Calculated properties

With r2SCAN, we obtain for OsN4F3 (Cc) a cell volume per atom of 15.6 A^3/atom.